DFT results

r2SCAN on HSE06 geometries gives the titanium–germanium complex (Ti_Al–Ge_Al) in aluminium nitride (AlN) (charge +1, spin 1/2, about Cs symmetry, nucleus: Al with 4 N at 1.87 to 1.90 Å, 3.16 Å from the atom with the most spin, mean of 2 alike) an e²qQ/h of ²⁷Al of 2.09 MHz and a N↑ − N↓ in the atom's Voronoi cell of 0.004 electrons.
DD-PBE0 on HSE06 geometries gives a molybdenum-on-aluminum substitution (Mo_Al) in α-aluminium oxide (#167) (charge +2, spin 1/2, about C1 symmetry, nucleus: Al with 6 O at 1.80 to 2.06 Å, 2.89 Å from the atom with the most spin) an e²qQ/h of ²⁷Al of -3.34 MHz and a N↑ − N↓ in the atom's Voronoi cell of 0.004 electrons.